LAK on r2SCAN geometries run on InGaZnO₄ (amorphous, quench rate = 3 K/ps), O atom (bonded to 2 In and 1 Ga; 2.60 Å from the defect) at an O vacancy holding two H (charge 0; as two H on metals; the missing O was bonded to 3 In and 1 Zn; nearest metals Zn at 1.9 Å, In at 2.2 Å, In at 2.2 Å, In at 2.3 Å and Ga at 3.1 Å) (remark: such values missed their lab check; a learned potential made the glass) finished: ¹⁷O quadrupole coupling C_Q (eQV_zz/h) = 4.67 MHz
LAK on r2SCAN geometries run on a-GaZnO (Ga:Zn = 1:5), O atom (bonded to 1 Ga and 2 Zn; 2.92 Å from the defect) at an O vacancy holding one H (charge -1; as H on metal; the missing O was bonded to 4 Zn; nearest metals Zn at 1.4 Å, Zn at 1.6 Å, Zn at 1.8 Å, Zn at 2.2 Å and Zn at 3.6 Å) (remark: such values missed their lab check; a learned potential made the glass; metals trap two of the electrons, and in HSE06 such forms are almost never as stable as charge +1; the sign means little, as η is near 1) finished: ¹⁷O quadrupole coupling C_Q (eQV_zz/h) = -4.44 MHz
LAK on r2SCAN geometries run on amorphous InGaZnO_x (In/Ga/Zn molar ratio 3/1/2), O atom (bonded to 1 In and 3 Zn; 2.92 Å from the defect) at interstitial H (charge +1; as a hydroxyl; nearest metals Zn at 2.3 Å, Zn at 2.5 Å, Zn at 2.5 Å, In at 2.6 Å and In at 2.7 Å) (remark: such values missed their lab check; a learned potential made the glass) finished: ¹⁷O quadrupole coupling C_Q (eQV_zz/h) = 2.10 MHz
HSE06 on r2SCAN geometries run on amorphous InGaZnO_x (In/Ga/Zn molar ratio 2/1/1), O atom (bonded to 4 In; 2.92 Å from the defect) at an O vacancy (charge +2; the missing O was bonded to 1 In, 1 Ga and 2 Zn; nearest metals Zn at 1.9 Å, In at 2.4 Å, Zn at 2.8 Å, Ga at 2.8 Å and Ga at 3.6 Å) (remark: such values missed their lab check; a learned potential made the glass; includes a lasting rearrangement of the glass) finished: ¹⁷O quadrupole coupling C_Q (eQV_zz/h) = -3.26 MHz
DFT (r2SCAN) run on amorphous InGaZnO_x (In/Ga/Zn molar ratio 1/1/2), O atom (bonded to 1 In and 3 Zn; 3.24 Å from the defect) at an O vacancy (charge +2; the missing O was bonded to 1 Ga and 2 Zn; nearest metals Zn at 2.4 Å, Zn at 2.5 Å, Ga at 3.0 Å, Zn at 3.6 Å and Zn at 3.6 Å) (remark: such values missed their lab check; a learned potential made the glass) finished: ¹⁷O quadrupole coupling C_Q (eQV_zz/h) = 1.54 MHz, quadrupolar asymmetry parameter ηQ = 0.49
HSE06 on r2SCAN geometries run on amorphous InGaZnO_x (In/Ga/Zn molar ratio 1/3/6), O atom (bonded to 4 Zn; 3.45 Å from the defect) at interstitial H (charge -1; as a hydroxyl; nearest metals Zn at 2.5 Å, Zn at 2.5 Å, Zn at 2.6 Å, Zn at 2.8 Å and Zn at 3.0 Å) (remark: such values missed their lab check; a learned potential made the glass; it may ionize in a larger cell; metals trap two of the electrons, and in HSE06 such forms are almost never as stable as charge +1) finished: ¹⁷O quadrupole coupling C_Q (eQV_zz/h) = -2.50 MHz
r2SCAN with semicore states run on a-InZnO (In:Zn = 1:3), O atom (bonded to 4 Zn at 1.89 to 2.08 Å), defect-free, melt-quenched sample 2 (remark: such values missed their lab check; a learned potential made the glass) finished: ¹⁷O quadrupole coupling C_Q (eQV_zz/h) = -1.86 MHz
HSE06 on r2SCAN geometries run on amorphous InGaZnO_x (In/Ga/Zn molar ratio 4/1/1), O atom (of a hydroxyl; neighbours In at 2.07 Å (which has 6 O), In at 2.21 Å (4 O), In at 2.54 Å (7 O); H at 0.973 Å; 0.97 Å from the defect) at interstitial H (charge -1; as a hydroxyl; nearest metals In at 2.4 Å, In at 2.5 Å, In at 2.8 Å, In at 2.9 Å and In at 2.9 Å) (remark: such values missed their lab check; a learned potential made the glass; it may ionize in a larger cell; metals trap two of the electrons, and in HSE06 such forms are almost never as stable as charge +1; includes a lasting rearrangement of the glass; the sign means little, as η is near 1) finished: ¹⁷O quadrupole coupling C_Q (eQV_zz/h) = -5.95 MHz, quadrupolar asymmetry parameter ηQ = 0.96